Task: estimate the transition-state theory on optB88-vdW//r²SCAN+rVV10 result for the reaction [C2H3O2]* + Ru(cymene)(chd) → [C2H3O2]Ru(cymene)* + chd (Ru(cymene)(chd) = (1,3-cyclohexadiene)(p-cymene)ruthenium) at a full inhibitor layer of acetic acid (bound by AcOH + OH* → C2H3O2* + H2O; 3.4 per nm²) on amorphous SiO2 with 4.1×10¹⁴ OH/cm² (1.45 nm² periodic slab, gas held at 10 Pa) (remark: not checked against measurements; from a constrained structure, not a true saddle; one patch of a glass that a learned potential made; the products lie above the transition state; the slab has a lower form; with estimated vibrations).
Answer: Arrhenius activation energy of the reaction from the adsorbed state at 250 °C 2.76 eV, log10 of the rate constant from the adsorbed state in s⁻¹ at 250 °C -14.4 and log10 of the reaction probability at 250 °C -26.1